{"compound": "α-Ga2O3 (R-3c) with Ta on 3.12% of the Ga sites (1.3×10²¹ cm⁻³)", "system": "periodic array of neutral dopants, at the undoped r2SCAN lattice, site symmetry 1, no spin-orbit coupling", "method": "LAK on r2SCAN geometries", "remark": "not checked against measurements; another form is close in energy, and other methods may prefer it", "average position of the lowest majority-spin Ta d state in the conduction band above E_VBM [eV]": 4.07, "E_min(Ta d, majority spin, CB) − E_VBM [eV]": 4.06, "upper edge of the lowest majority-spin Ta d band in the conduction band, above the VBM [eV]": 4.07, "occupancy f of the lowest Ta-d level in the CB (majority spin) [%]": 100, "Ta site-projected fraction of the lowest majority-channel Ta d-like CB state [%]": 77}